Simulation summary

According to r²SCAN+rVV10 shifted to the HSE06 gap, Ga2Te3 [Cc] has a n (λ = 589 nm, E nearly ⊥ bc) of 3.79, an index of refraction for b-polarized light (589 nm) of 3.82 and a refractive index (589 nm, 7° from c) of 4.24.